Simulation summary

A complex of an As-on-Si substitution and an interstitial F atom in alpha-quartz SiO2 (#154) (charge +1, spin 1/2, about C1 symmetry, nucleus: Si with 4 O at 1.59 to 1.65 Å, 2.88 Å from the atom with the most spin) was studied in DD-PBE0 on HSE06 geometries, where its net spin on the atom (in its Voronoi cell) equals 0.000 electrons.

Within r2SCAN, an O atom (bonded to 3 In and 1 Zn; 2.60 Å from the defect) at interstitial H (charge -1; as H on metal; nearest metals Zn at 1.7 Å, Zn at 1.9 Å, In at 2.2 Å, Ga at 2.7 Å and Ga at 3.1 Å) in amorphous InGaZnO4 cooled from the melt at 3 K/ps (remark: such values missed their lab check; a learned potential made the glass; usually not the lowest form at this charge; includes a lasting rearrangement of the glass) is found to have a quadrupole coupling C_Q of ¹⁷O of -2.45 MHz and a field-gradient asymmetry η of 0.36.

Within r²SCAN+rVV10, a freestanding (010)-oriented nonpolar Pbcn HfO2 thin film with a thickness of 8 cation layers (indexed on a 4.9 × 5.7 × 5.2 Å cell, bare) (remark: not checked against measurements) is found to have a surface energy (mean of both faces) of 1.7 J/m2, an energy relative to the bulk monoclinic (P21/c) phase of 467.2 meV per cation, an energy of the crystal that it was cut from relative to the bulk monoclinic (P21/c) phase of 120.4 meV per cation and a magnitude of the difference between its faces' vacuum levels of 0.00 eV.